Calculated properties

## BaNi2Zn9(312) surface (#141), nonmagnetic calculation
r2SCAN results
γ_surf: 1.13 J/m2

## Sc2TiRh5B2 (#127)
r2SCAN results
atomic volume: 13.4 Å³ per atom

## HgBeTe2 (#122)
derived from G0W0@HSE06 results
band gap increase from HSE06 to G0W0: 0.31 eV

## Fe8Co2Ga (C2/m), (11-1) surface
r2SCAN results
γ_surf: 2.53 J/m2

## LuBi(BO3)2(10-17) surface (#148)
r2SCAN results
remark: perhaps lowered by a distortion
γ_surf: 0.67 J/m2

## pyrochlore In2Ru2O7(110) surface
r2SCAN results
γ_surf: 1.49 J/m2

## SrH2Cl4 (Fddd)
HSE06 results
computed bandgap energy: 7.01 eV

## MgB4 (#62)
r2SCAN, harmonic results
lowest zone-center optical phonon frequency from r2SCAN (imaginary modes shown as negative): 92 1/cm
frequency of the top phonon branch at Γ at the r2SCAN level, ignoring LO-TO splitting: 1130 1/cm
r2SCAN frequency of the softest cell-doubling mode (imaginary shown as negative): 92 1/cm
frequency of the leading phonon instability in r²SCAN (negative, 0 if no mode is unstable): 0 1/cm
highest r2SCAN phonon frequency: 1135 1/cm
r²SCAN mean phonon frequency: 593 1/cm